Computed values

We ran r²SCAN+rVV10 on the Bi_3 cluster on a 1T-PtSe2 monolayer (most stable three-dimensional or standing geometry) and found that its shortest Bi-Bi distance within the cluster is 2.84 Å, its shortest distance to a surface Se atom is 2.71 Å, its net Bader charge on the cluster is 0.47 e, its net Hirshfeld spin moment on the cluster is 0.4 μB and its adhesion energy against the free cluster frozen in this shape (positive if bound) is 1.19 eV.